Simulation summary

When In3SnGe2Sb3 (R3) is calculated with SevenNet-l3i5 (machine-learned potential), the E_form is 0.05 eV atom⁻¹. When LaZnGa₂ (No. 166) is calculated with RPA@r2SCAN, the E_form is -0.50 eV atom⁻¹. When Pb₂Ge₂STe₃ (No. 160) is calculated with N12, the E_form is -0.18 eV atom⁻¹. We ran DFT-r2SCAN on TaNbAg₃ (No. 63) and found that its E_form is 0.30 eV atom⁻¹.